Simulation summary

MgZnSnO4 (Imma) by r2SCAN => mean on-site force constant Φii of Mg 184 N/m, mean on-site force constant Φii of Zn 148 N/m, mean on-site force constant Φii of Sn 455 N/m, mean on-site force constant Φii of O 215 N/m
Bi3HfK3Se8 (R-3m, #166) by r2SCAN+rVV10 => mean on-site force constant Φii of K 34 N/m, mean on-site force constant Φii of Bi 92 N/m, mean on-site force constant Φii of Hf 127 N/m, mean on-site force constant Φii of Se 83 N/m
GeNiO6Sb (P-31c, #163) by r2SCAN+U => mean on-site force constant Φii of Ni 158 N/m, mean on-site force constant Φii of Ge 352 N/m, mean on-site force constant Φii of Sb 488 N/m, mean on-site force constant Φii of O 231 N/m
BiCl12Cs4Sb (I41/amd, #141) by r2SCAN+rVV10 => mean on-site force constant Φii of Cs 26 N/m, mean on-site force constant Φii of Bi 154 N/m, mean on-site force constant Φii of Sb 323 N/m, mean on-site force constant Φii of Cl 63 N/m
tribarium diantimonide (Ba3Sb2) (P-3m1, #164) by r2SCAN+rVV10 => mean on-site force constant Φii of Ba 47 N/m, mean on-site force constant Φii of Sb 60 N/m
O19Sr8V6 (C2, #5) by r2SCAN+U => mean on-site force constant Φii of Sr 110 N/m, mean on-site force constant Φii of V 379 N/m, mean on-site force constant Φii of O 174 N/m
Cd5ZnO6 (C2/m) by r2SCAN => mean on-site force constant Φii of Cd 139 N/m, mean on-site force constant Φii of Zn 90 N/m, mean on-site force constant Φii of O 110 N/m
BrF6O2Sb (P2/c, #13) by r2SCAN+rVV10 => mean on-site force constant Φii of Sb 795 N/m, mean on-site force constant Φii of Br 607 N/m, mean on-site force constant Φii of O 280 N/m, mean on-site force constant Φii of F 154 N/m
BaVSi2O7 (Cmcm) by r2SCAN+U => mean on-site force constant Φii of Ba 112 N/m, mean on-site force constant Φii of V 566 N/m, mean on-site force constant Φii of Si 752 N/m, mean on-site force constant Φii of O 323 N/m
In5Ti2 (P4/mbm, #127) by r2SCAN => mean on-site force constant Φii of Ti 108 N/m, mean on-site force constant Φii of In 92 N/m
C2H8CaO6P2 (C2/c, #15) by r2SCAN+rVV10 => mean on-site force constant Φii of Ca 127 N/m, mean on-site force constant Φii of H 218 N/m, mean on-site force constant Φii of C 784 N/m, mean on-site force constant Φii of P 977 N/m, mean on-site force constant Φii of O 380 N/m
BiCu2LaO2S2 (P4mm, #99) by r2SCAN => mean on-site force constant Φii of La 178 N/m, mean on-site force constant Φii of Bi 159 N/m, mean on-site force constant Φii of Cu 37 N/m, mean on-site force constant Φii of O 140 N/m, mean on-site force constant Φii of S 97 N/m
Al2Se4Sr (Cccm, #66) by r2SCAN+rVV10 => mean on-site force constant Φii of Sr 55 N/m, mean on-site force constant Φii of Al 178 N/m, mean on-site force constant Φii of Se 125 N/m
FeGa (R-3m, #166) by r2SCAN => mean on-site force constant Φii of Fe 140 N/m, mean on-site force constant Φii of Ga 112 N/m
C36 Fe2Sc by r2SCAN => mean on-site force constant Φii of Sc 123 N/m, mean on-site force constant Φii of Fe 141 N/m
Bi2O5P (C2/c, #15) by r2SCAN => mean on-site force constant Φii of Bi 183 N/m, mean on-site force constant Φii of P 946 N/m, mean on-site force constant Φii of O 272 N/m
monoclinic potassium chlorate(V) by r2SCAN => mean on-site force constant Φii of K 36 N/m, mean on-site force constant Φii of Cl 819 N/m, mean on-site force constant Φii of O 273 N/m
ZnGeAs2 (P-4m2) by r2SCAN => mean on-site force constant Φii of Zn 118 N/m, mean on-site force constant Φii of Ge 170 N/m, mean on-site force constant Φii of As 168 N/m
CuInMgTe3 (Cm, #8) by r2SCAN+rVV10 => mean on-site force constant Φii of Cu 61 N/m, mean on-site force constant Φii of Mg 82 N/m, mean on-site force constant Φii of In 115 N/m, mean on-site force constant Φii of Te 111 N/m
Mn4O7Si (P63, #173) by r2SCAN+U => mean on-site force constant Φii of Mn 212 N/m, mean on-site force constant Φii of Si 710 N/m, mean on-site force constant Φii of O 230 N/m
CaCoF6 (R-3) by r2SCAN+U => mean on-site force constant Φii of Ca 124 N/m, mean on-site force constant Φii of Co 734 N/m, mean on-site force constant Φii of F 149 N/m
BaV2SiO8 (P-3) by r2SCAN => mean on-site force constant Φii of Ba 74 N/m, mean on-site force constant Φii of V 833 N/m, mean on-site force constant Φii of Si 419 N/m, mean on-site force constant Φii of O 283 N/m
AlIrBr6 (C2) by r2SCAN+rVV10 => mean on-site force constant Φii of Al 131 N/m, mean on-site force constant Φii of Ir 328 N/m, mean on-site force constant Φii of Br 107 N/m
In2Se3 (Imm2) by r2SCAN+rVV10 => mean on-site force constant Φii of In 140 N/m, mean on-site force constant Φii of Se 113 N/m
orthorhombic cobalt ditelluride by r2SCAN => mean on-site force constant Φii of Co 120 N/m, mean on-site force constant Φii of Te 117 N/m
gittinsite (CaO7Si2Zr) by r2SCAN => mean on-site force constant Φii of Ca 143 N/m, mean on-site force constant Φii of Zr 388 N/m, mean on-site force constant Φii of Si 721 N/m, mean on-site force constant Φii of O 308 N/m
Cu2HgS2SiTe2 (C2, #5) by r2SCAN => mean on-site force constant Φii of Cu 56 N/m, mean on-site force constant Φii of Hg 61 N/m, mean on-site force constant Φii of Si 212 N/m, mean on-site force constant Φii of Te 131 N/m, mean on-site force constant Φii of S 140 N/m
CuNbO3 (P21/c) by r2SCAN => mean on-site force constant Φii of Cu 84 N/m, mean on-site force constant Φii of Nb 390 N/m, mean on-site force constant Φii of O 190 N/m
GaMgO4Rh (P4122, #91) by r2SCAN => mean on-site force constant Φii of Mg 182 N/m, mean on-site force constant Φii of Ga 275 N/m, mean on-site force constant Φii of Rh 553 N/m, mean on-site force constant Φii of O 238 N/m
HfInO6Sr2 (P21/c, #14) by r2SCAN => mean on-site force constant Φii of Sr 85 N/m, mean on-site force constant Φii of In 240 N/m, mean on-site force constant Φii of Hf 217 N/m, mean on-site force constant Φii of O 143 N/m
Ca2Mn(PO4)2·2H2O (P-1, #2) by r2SCAN+U => mean on-site force constant Φii of Ca 124 N/m, mean on-site force constant Φii of Mn 137 N/m, mean on-site force constant Φii of H 233 N/m, mean on-site force constant Φii of P 1007 N/m, mean on-site force constant Φii of O 363 N/m
Ba2HOAt (C2/m) by r2SCAN+rVV10 => mean on-site force constant Φii of Ba 94 N/m, mean on-site force constant Φii of O 82 N/m, mean on-site force constant Φii of H 39 N/m, mean on-site force constant Φii of At 31 N/m